Compound & Space group & Case & Theory & Remark & Result \\
\hline
Ca$_4$SrSe$_5$ & C2/m, monoclinic & - & r2SCAN and r2SCAN+rVV10 & - & static dielectric constant ε$_0$ 10.8 \\
SnSc$_2$MgO$_6$ & R3, rhombohedral & - & r²SCAN & - & vibrational Helmholtz free energy at 50 K 69 meV/atom; vibrational Helmholtz free energy at 100 K 69 meV/atom; vibrational Helmholtz free energy at 200 K 62 meV/atom; vibrational Helmholtz free energy at 298 K 49 meV/atom; vibrational Helmholtz free energy at 600 K -28 meV/atom; vibrational Helmholtz free energy at 1000 K -185 meV/atom \\
La2CuAlS5 & Cmc21 & at 600 K & r²SCAN & - & median MFP of heat-carrying phonons 6.9 nm; v$_{median}$ of heat-carrying phonons 2.3 km/s; thermal-conductivity-weighted median phonon lifetime 2.6 ps \\
La3MnFeS7 & P63 & - & r²SCAN & - & averaged La self-IFC 106 N/m; averaged Mn self-IFC 75 N/m; averaged Fe self-IFC 195 N/m; averaged S self-IFC 102 N/m \\
PdAs2 & Pa-3 & holes & HSE06 with spin–orbit coupling & - & Seebeck coefficient α for a doping density of 1e+18/cm³ at 600 K 25 uV/K; Seebeck coefficient α for a doping density of 1e+19/cm³ at 600 K 25 uV/K; Seebeck coefficient α for a doping density of 1e+20/cm³ at 600 K 32 uV/K; Seebeck coefficient α for a doping density of 1e+21/cm³ at 600 K 63 uV/K \\
Mn3Cr3O8 & C2/m & at 600 K & r2SCAN+U & - & median MFP of heat-carrying phonons 41 nm; v$_{median}$ of heat-carrying phonons 3.7 km/s; thermal-conductivity-weighted median phonon lifetime 9.7 ps \\
Cu$_4$Tl$_3$NaTe$_2$O$_{12}$ & C2/m, monoclinic & T/K = 300 & r²SCAN & - & cutoff frequency for 50% of the phonon heat transport 144 1/cm; cutoff frequency for 90% of the phonon heat transport 390 1/cm \\
InHf$_2$C MAX phase & - & - & r2SCAN with spin–orbit coupling & The undoped crystal's own electrons and holes change the coefficient by 10 μV/K or more up to 10²¹ per cm³ at 300 K, up to 10²¹ at 600 K and up to 10²¹ at 900 K, and the second set's often at heavier doping and lower temperature too. Those values hang on the overlap, and on giving electrons and holes the same relaxation time. r2SCAN can close a real gap & intrinsic thermopower at room temperature 1 uV/K; intrinsic thermopower at 600 K 4 uV/K; intrinsic thermopower at 900 K 7 uV/K \\